Simulation summary

Crystal  Space group  Case  Theory  Result  expt.
ordered Hg0.25Cd0.75S  P-43m, No. 215  -  a model fitted to full electron-phonon transport (PBEsol, on bands fitted to HSE06's)  maximum n-type power factor (direction-averaged, from a model fitted to full matrix elements) 4.3 μW/(cm K²)  -
alpha-WC  -  -  r²SCAN  rigidity modulus 297 GPa; Young's modulus of elasticity 715 GPa  shear modulus 282 GPa (hexagonal), Young's modulus 690 GPa (297 K, approximate)
Sc2VMoC4  R-3m, No. 166  -  r²SCAN  bulk elastic modulus 231 GPa  -
wurtzite CdSe  P6_3mc, No. 186  -  HSE06  computed E_g 1.54 eV  band gap 1.75 eV (hexagonal)
LaHgGaTiO6  Pc, No. 7  -  r2SCANh  static dielectric constant 42.6  -
Pt5Te6  P-31c  -  r2SCAN+D4  E_form -0.23 eV/atom  -
D03 TaW3  -  spin-orbit: if heavy  the Boltzmann equation for a metal (on r2SCAN's electron-phonon coupling, with PBEsol's spin-orbit correction)  intrinsic (phonon-limited) resistivity ρ at 300 K 5.05 uOhm cm; phonon-limited resistivity at 300 K along the most conductive direction (r2SCAN, with any spin-orbit correction) 5.05 uOhm cm; resistivity anisotropy ρ_max/ρ_min (r2SCAN, with any spin-orbit correction) 1.00; electron λ_mfp (300 K, r2SCAN, any SOC correction applied) 23.2 nm; τ_Drude (300 K, r2SCAN, SOC-corrected where applicable) 22.2 fs; 300 K resistivity of 8-nm-wide square nanowires from r2SCAN, corrected for spin-orbit interaction where applicable 21.3 uOhm cm  -
Ga3O4  C2/m, No. 12  compare: mixture  LDA  V_0 (LDA) 12.61 A^3/atom; energy of formation ΔE_f (DFT-LDA) -2.058 eV/atom  -